formula	system	functional	remark	(0/-) CTL above the VBM [eV]	(0/-) CTL below the CBM [eV]
GaN (gallium nitride)	complex formed by a Be-for-Ga substitution and a Mg-for-Ga substitution, spin-polarized, total moment 0 μB at charge state 0 and 1 μB at charge state -1	r²SCAN	one charge is never the lowest (negative U); the spin is unsure; one charge would lose its carrier to a band; this method missed its lab check	-0.54	2.91